Computed values

Ga$_{3}$Zn$_{9}$Mo$_{2}$ [P$\bar{3}$m1, #164] by r²SCAN => magnetic moment per atom 0.00 μB/atom
Pt$_{15}$CuSe$_{16}$ [Fmmm, #69] by r²SCAN => magnetic moment per atom 0.00 μB/atom
ReUB$_{4}$ [Pbam, #55] by r2SCAN+rVV10 => magnetic moment per atom 0.00 μB/atom
Pb6SiO8 [F-43m] by r²SCAN => magnetic moment per atom 0.00 μB/atom
Mg4RuIn8Sn3As16 [I-4m2] by HSEsol => magnetic moment per atom 0.00 μB/atom
GaZnZr$_{4}$ [I422, #97] by r²SCAN => magnetic moment per atom 0.00 μB/atom
P4O6 [P21/m] by HSE06+D3 => magnetic moment per atom 0.00 μB/atom
CrTi2O6 [C2/m] by r2SCAN+U => magnetic moment per atom 0.22 μB/atom
PbMg$_{8}$Ge$_{7}$As$_{12}$P$_{4}$ [P1, #1] by r2SCANh => magnetic moment per atom 0.00 μB/atom
Co5Ir4 [I4/mmm] by r²SCAN => magnetic moment per atom 1.11 μB/atom
La$_{3}$SiO$_{2}$N$_{3}$ [Fmm2, #42] by r²SCAN => magnetic moment per atom 0.00 μB/atom
SnZn$_{2}$GeN$_{4}$ [I$\bar{4}$, #82] by HSE06 => magnetic moment per atom 0.00 μB/atom
NiPrB$_{4}$ [I4/mmm, #139] by r²SCAN (remark: 4f moments left out) => magnetic moment per atom 0.00 μB/atom
InSeS [P2$_{1}$/c, #14] by r2SCAN+rVV10 => magnetic moment per atom 0.00 μB/atom
Be$_{2}$MgN$_{2}$ [P$\bar{3}$m1, #164] by HSE06 => magnetic moment per atom 0.00 μB/atom
TaZr$_{3}$N$_{2}$ [P2$_{1}$/m, #11] by r²SCAN => magnetic moment per atom 0.00 μB/atom
InPd$_{7}$Si$_{2}$ [I4/mmm, #139] by r²SCAN => magnetic moment per atom 0.00 μB/atom
V$_{2}$BiYO$_{8}$ [I$\bar{4}$m2, #119] by HSE06 => magnetic moment per atom 0.00 μB/atom
CuNi$_{2}$Y$_{6}$ [Immm, #71] by PBEsol => magnetic moment per atom 0.00 μB/atom
AgC$_{4}$N$_{3}$ [Ima2, #46] by HSE06+D3 => magnetic moment per atom 0.00 μB/atom
Ta$_{8}$TiLu$_{7}$O$_{32}$ [C2, #5] by r2SCANh (remark: the magnetic order is undecided) => magnetic moment per atom 0.02 μB/atom
Ba4SrO5 [I4/m] by r²SCAN => magnetic moment per atom 0.00 μB/atom
SnZn$_{31}$O$_{16}$Se$_{16}$ [C2, #5] by r2SCANh => magnetic moment per atom 0.00 μB/atom
Ga$_{4}$Nd$_{3}$LaO$_{12}$ [Pm, #6] by r²SCAN (remark: 4f moments left out) => magnetic moment per atom 0.00 μB/atom